| compound | symmetry | functional | result |
|---|---|---|---|
| Fe$_4$NiRh | C2/m, monoclinic | r2SCAN meta-GGA | average Bader volume of Fe 11.2 Å^3; average Bader volume of Ni 12.4 Å^3; average Bader volume of Rh 16.2 Å^3 |
| EuCuIn4 | Cmcm | r2SCAN meta-GGA | average Bader volume of Eu 21.5 Å^3; average Bader volume of Cu 17.1 Å^3; average Bader volume of In 25.5 Å^3 |
| Rh3Ga4 | R-3m | r2SCAN meta-GGA | average Bader volume of Rh 17.3 Å^3; average Bader volume of Ga 12.9 Å^3 |
| Ba$_3$Ni$_4$Ge$_4$ | Immm, orthorhombic | r2SCAN meta-GGA | average Bader volume of Ba 25.4 Å^3; average Bader volume of Ni 17.7 Å^3; average Bader volume of Ge 22.9 Å^3 |
| Y$_2$AgGa$_3$ | P6$_3$/mmc, hexagonal | r2SCAN meta-GGA | average Bader volume of Y 16.3 Å^3; average Bader volume of Ag 24.3 Å^3; average Bader volume of Ga 22.5 Å^3 |
| Ca$_6$IrAg$_5$ | Cmmm, orthorhombic | r2SCAN meta-GGA | average Bader volume of Ca 14.5 Å^3; average Bader volume of Ir 36.6 Å^3; average Bader volume of Ag 32.7 Å^3 |
| Ba$_2$Zr$_6$BBr$_{17}$ | I4/m, tetragonal | r2SCAN+rVV10 | average Bader volume of Ba 28.7 Å^3; average Bader volume of Zr 14.0 Å^3; average Bader volume of B 17.2 Å^3; average Bader volume of Br 34.5 Å^3 |
| ordered Hf$_{0.5}$Zr$_{0.5}$Au$_2$ | P4/mmm, tetragonal | r2SCAN meta-GGA | average Bader volume of Hf 13.1 Å^3; average Bader volume of Zr 13.5 Å^3; average Bader volume of Au 21.2 Å^3 |
| Mg2PdH4 | C2/c | r2SCAN meta-GGA | average Bader volume of Mg 6.3 Å^3; average Bader volume of Pd 25.9 Å^3; average Bader volume of H 9.5 Å^3 |
| Fr$_3$Co$_2$F$_7$ | I4/mmm, tetragonal | r2SCAN+U | average Bader volume of Fr 34.5 Å^3; average Bader volume of Co 9.7 Å^3; average Bader volume of F 13.7 Å^3 |
| Na$_2$Au$_2$ThTe$_4$ | C2/m, monoclinic | r2SCAN+rVV10 | average Bader volume of Na 10.4 Å^3; average Bader volume of Au 25.2 Å^3; average Bader volume of Th 22.7 Å^3; average Bader volume of Te 40.8 Å^3 |
| La$_4$As$_3$Se | Pmmm, orthorhombic | r2SCAN+rVV10 | average Bader volume of La 23.1 Å^3; average Bader volume of As 35.5 Å^3; average Bader volume of Se 33.8 Å^3 |
| NaAgPbBr4 | Imma | r2SCAN+rVV10 | average Bader volume of Na 9.4 Å^3; average Bader volume of Ag 25.4 Å^3; average Bader volume of Pb 25.2 Å^3; average Bader volume of Br 39.4 Å^3 |
| Ti2VRu | P4/mmm | r2SCAN meta-GGA | average Bader volume of Ti 10.7 Å^3; average Bader volume of V 15.4 Å^3; average Bader volume of Ru 23.6 Å^3 |
| LiHBrCl | Cm, monoclinic | r2SCAN+rVV10 | average Bader volume of Li 3.8 Å^3; average Bader volume of H 3.8 Å^3; average Bader volume of Br 42.7 Å^3; average Bader volume of Cl 36.2 Å^3 |
| Ca$_2$BiNiO$_6$ | P2$_1$/m, monoclinic | r2SCAN+U | average Bader volume of Ca 11.4 Å^3; average Bader volume of Ni 8.3 Å^3; average Bader volume of Bi 12.1 Å^3; average Bader volume of O 13.2 Å^3 |
| LaPt$_2$B | P6$_2$22, hexagonal | r2SCAN meta-GGA | average Bader volume of La 19.3 Å^3; average Bader volume of Pt 22.1 Å^3; average Bader volume of B 7.5 Å^3 |
| Ba$_6$Pd$_3$O | Cmc2$_1$, orthorhombic | r2SCAN meta-GGA | average Bader volume of Ba 34.8 Å^3; average Bader volume of Pd 47.5 Å^3; average Bader volume of O 20.1 Å^3 |
| ScPt$_6$Sb | P4/mmm, tetragonal | r2SCAN meta-GGA | average Bader volume of Sc 9.1 Å^3; average Bader volume of Pt 17.5 Å^3; average Bader volume of Sb 15.1 Å^3 |
| Na$_2$AuSb$_2$ | C2/m, monoclinic | r2SCAN+rVV10 | average Bader volume of Na 10.0 Å^3; average Bader volume of Au 31.2 Å^3; average Bader volume of Sb 38.7 Å^3 |
| Sr$_2$NiCuGe$_4$ | Amm2, orthorhombic | r2SCAN meta-GGA | average Bader volume of Sr 18.3 Å^3; average Bader volume of Ni 15.7 Å^3; average Bader volume of Cu 16.2 Å^3; average Bader volume of Ge 23.3 Å^3 |
| Sc$_2$HfInC | P4/mmm, tetragonal | r2SCAN meta-GGA | average Bader volume of Sc 11.5 Å^3; average Bader volume of Hf 17.1 Å^3; average Bader volume of In 35.6 Å^3; average Bader volume of C 16.5 Å^3 |
| HfZn$_2$Ga$_2$ | Cmcm, orthorhombic | r2SCAN meta-GGA | average Bader volume of Hf 14.9 Å^3; average Bader volume of Zn 14.6 Å^3; average Bader volume of Ga 18.0 Å^3 |
| hexagonal BaVSe$_3$ | - | r2SCAN meta-GGA | average Bader volume of Ba 27.3 Å^3; average Bader volume of V 9.9 Å^3; average Bader volume of Se 30.0 Å^3 |
| Bi$_4$GeTe$_7$ | P$\bar{3}$m1, trigonal | r2SCAN+rVV10 | average Bader volume of Bi 27.2 Å^3; average Bader volume of Ge 20.5 Å^3; average Bader volume of Te 39.0 Å^3 |
| Y$_2$RhB$_6$ | Pbam, orthorhombic | r2SCAN meta-GGA | average Bader volume of Y 12.6 Å^3; average Bader volume of Rh 15.2 Å^3; average Bader volume of B 9.4 Å^3 |
| K2CeGe2O6 | C2/m | r2SCAN+U | average Bader volume of K 19.5 Å^3; average Bader volume of Ce 15.9 Å^3; average Bader volume of Ge 11.6 Å^3; average Bader volume of O 17.2 Å^3 |
| Sr3PdSi2 | P21/c | r2SCAN meta-GGA | average Bader volume of Sr 22.1 Å^3; average Bader volume of Pd 35.1 Å^3; average Bader volume of Si 35.7 Å^3 |
| Sc$_2$IrAl$_3$ | P6$_3$/mmc, hexagonal | r2SCAN meta-GGA | average Bader volume of Sc 11.8 Å^3; average Bader volume of Ir 37.5 Å^3; average Bader volume of Al 13.7 Å^3 |
| K9Sm3Si12O32F2 | P-1 | r2SCAN meta-GGA | average Bader volume of K 20.6 Å^3; average Bader volume of Sm 15.6 Å^3; average Bader volume of Si 2.8 Å^3; average Bader volume of O 17.6 Å^3; average Bader volume of F 20.5 Å^3 |
| Pt3Zn | C2/m | r2SCAN meta-GGA | average Bader volume of Pt 16.4 Å^3; average Bader volume of Zn 10.2 Å^3 |
| NiU$_3$O$_{10}$ | P$\bar{1}$, triclinic | r2SCAN+U | average Bader volume of Ni 9.0 Å^3; average Bader volume of U 14.6 Å^3; average Bader volume of O 14.9 Å^3 |